Q: What does DD-r²SCAN give for vanadium (V, which isn't a vacancy) on Si's site in 3C-SiC (space group F-43m) (in its lowest form at each charge) (remark: not checked against measurements)?
A: The relaxation volume (charge state -1, electron reservoir at the VBM) is 6.4 Å^3, the relaxation volume in charge state -1 with the Fermi level at the conduction band minimum is 6.7 Å^3, the gradient of formation energy against tensile biaxial strain, (001) plane, charge -1, p-type limit (EF at VBM) is -127 meV/% and the strain sensitivity of the charged-state formation energy at the VBM, q = -1, uniaxial tensile stress along [110], signed per unit tensile strain is -67 meV/%.

Task: estimate the hybrid DFT (HSE06) result for La on Hf's site next to interstitial H in HfO2 (space group Pca21) (in its lowest form at each charge) (remark: not checked against measurements).
Answer: Ω_rel at q = 0 15.0 Å^3, biaxial strain coefficient of the formation energy, (001) plane, tensile strain positive, charge state q = 0 -292 meV/% and ∂E_form/∂ε for [100] uniaxial loading with free lateral relaxation, tensile strain positive, charge 0 -89 meV/%

Task: estimate the DFT (r2SCAN) result for C migration by the interstitial mechanism in VSi2 (space group P6222) (at the highest saddle for diffusion in three dimensions, C next to 2 Si and 2 V) (remark: rough, from a coarse k-mesh).
Answer: relaxation volume 11.5 Å^3

Task: estimate the DD-r²SCAN result for Fe on Ga's site next to Si on Ga's site in beta-Ga2O3 (space group C2/m) (in its lowest form at each charge) (remark: not checked against measurements).
Answer: relaxation volume (charge state +1, electron reservoir at the VBM) -2.5 Å^3 and relaxation volume in charge state +1 with the Fermi level at the conduction band minimum 4.7 Å^3

Q: What does DFT (r2SCAN) give for the In-Fe pair (In(Si)–Fe(i)) in diamond cubic silicon (in its lowest form at each charge)?
A: The Ω_rel at q = 0 is 14.5 Å^3, the minimum dE_f/dε over defect orientations for biaxial tensile strain in the (001) plane, charge state 0 is -122 meV/%, the upper bound over defect orientations of the formation energy change per unit tensile biaxial strain in the (001) plane, defect charge 0 is -88 meV/%, the strain derivative of the defect formation energy for uniaxial stress along [110] (tensile strain positive), charge state 0, minimum over defect orientations is -59 meV/% and the rate of change of the formation energy with uniaxial-stress tensile strain along [110], q = 0, highest value over orientations is -23 meV/%.

Q: What does hybrid DFT (HSE06) give for the Be-S pair (Be(Ga)–S(N)) in wurtzite gallium nitride (space group No. 186) (in its lowest form at each charge) (remark: not checked against measurements)?
A: The Ω_rel at q = 0 is 4.4 Å^3, the biaxial strain coefficient of the formation energy, (001) plane, tensile strain positive, charge state q = 0 is -86 meV/%, the strain derivative of the defect formation energy for uniaxial stress along [100] (tensile strain positive), charge state 0, minimum over defect orientations is -39 meV/% and the rate of change of the formation energy with uniaxial-stress tensile strain along [100], q = 0, highest value over orientations is -9 meV/%.

Q: What does hybrid DFT (HSE06) give for the B-Hf pair (B(Si)–Hf(Si)) in low quartz (silica) (in its lowest form at each charge) (remark: not checked against measurements)?
A: The Ω_rel at q = 0 is 7.7 Å^3.

Task: estimate the DFT (r2SCAN) result for the Si-Sn pair (Si(As)–Sn(Ga)) in zinc-blende gallium arsenide (in its lowest form at each charge).
Answer: Ω_rel at q = 0 9.8 Å^3, biaxial strain coefficient of the formation energy, (001) plane, tensile strain positive, charge state q = 0 -51 meV/%, strain derivative of the defect formation energy for uniaxial stress along [110] (tensile strain positive), charge state 0, minimum over defect orientations -26 meV/% and rate of change of the formation energy with uniaxial-stress tensile strain along [110], q = 0, highest value over orientations -24 meV/%

Task: estimate the DFT (r2SCAN) result for B on Si's site next to N on O's site in HfSiO4 (space group I41/amd) (in its lowest form at each charge) (remark: not checked against measurements).
Answer: relaxation volume (charge state -1, electron reservoir at the VBM) -4.0 Å^3 and relaxation volume in charge state -1 with the Fermi level at the conduction band minimum -8.0 Å^3

Q: What does hybrid DFT (HSE06) give for Hf on Al's site next to a vacancy of N in wurtzite AlN (space group P63mc) (in its lowest form at each charge) (remark: not checked against measurements)?
A: The Ω_rel at q = 0 is 5.8 Å^3, the biaxial strain coefficient of the formation energy, (001) plane, tensile strain positive, charge state q = 0 is -145 meV/%, the strain derivative of the defect formation energy for uniaxial stress along [100] (tensile strain positive), charge state 0, minimum over defect orientations is -90 meV/% and the rate of change of the formation energy with uniaxial-stress tensile strain along [100], q = 0, highest value over orientations is -32 meV/%.

Q: What does hybrid DFT (HSE06) give for the F-Ga pair (F(O)–Ga(Ge)) in rutile germanium dioxide (in its lowest form at each charge) (remark: not checked against measurements)?
A: The Ω_rel at q = 0 is 3.8 Å^3, the biaxial strain coefficient of the formation energy, (001) plane, tensile strain positive, charge state q = 0 is -72 meV/% and the ∂E_form/∂ε for [100] uniaxial loading with free lateral relaxation, tensile strain positive, charge 0 is -20 meV/%.

Task: estimate the DD-r²SCAN result for Hf on Al's site next to Sr on La's site in rhombohedral LaAlO3 (space group R-3c) (in its lowest form at each charge) (remark: rough, as the host's stress is far from linear; not checked against measurements).
Answer: Ω_rel at q = 0 15.4 Å^3, biaxial strain coefficient of the formation energy, (001) plane, tensile strain positive, charge state q = 0 -323 meV/%, strain derivative of the defect formation energy for uniaxial stress along [100] (tensile strain positive), charge state 0, minimum over defect orientations -84 meV/% and rate of change of the formation energy with uniaxial-stress tensile strain along [100], q = 0, highest value over orientations -66 meV/%